BaZrO3(100)/Ba3MgNb2O9(01-11) stack | r2SCAN+rVV10 with HSE06 band edges | valence offset (film less substrate): 0.248 eV | conduction offset (film less substrate): 0.669 eV
P6/mmm YSi2(10-10) on Fm-3m SnF3(100), fit 2 | r2SCAN+rVV10 with HSE06 band edges (remark: this method failed a lab check: a barrier's change between two metals on one substrate) | electron barrier: 1.05 eV | hole barrier: 2.92 eV
Cmcm CaAg(010) on P-3m1 SrMg2Bi2(0001) | r2SCAN+rVV10 | shortest distance across: 2.92 Å | interface dipole: -0.815 eV
SnTe(110)/CuInS2(110) stack | r2SCAN+rVV10 with HSE06 band edges | valence offset (film less substrate): 0.942 eV | conduction offset (film less substrate): 0.00777 eV
LaOS(110)/tetragonal HfO2(101) stack | r2SCAN+rVV10 with HSE06 band edges | valence offset (film less substrate): 3.78 eV | conduction offset (film less substrate): -0.0114 eV
SrCuSF (No. 129) | r2SCAN+rVV10 | density: 5.09 g/cm³ | energy above competing phases: -26 meV/atom | cohesive energy: 4.85 eV/atom
monoclinic BiVO4(010) with a NaF(100) overlayer | r2SCAN+rVV10 | work of separation: 0.387 J/m² | shortest distance across: 2.29 Å | interface dipole: -1.64 eV
monolayer MoS2 on RuAl(110) | r2SCAN+rVV10 with HSE06 band edges (remark: this method failed a lab check: a barrier's change between two contacts, against spectra) | electron barrier: 0.805 eV | hole barrier: 1.27 eV